Simulation summary

amorphous InGaZnO4 (cooled at 3 K/ps), O atom (bonded to 1 In, 2 Ga and 1 Zn; 3.20 Å from the defect) at an O vacancy holding one H (charge +1; as H on metal; the missing O was bonded to 3 In; nearest metals In at 2.1 Å, In at 2.1 Å, In at 2.2 Å, Zn at 2.9 Å and Ga at 3.4 Å) | HSE06 on r2SCAN geometries (remark: such values missed their lab check; a learned potential made the glass; the sign means little, as η is near 1) | ¹⁷O C_Q: -1.72 MHz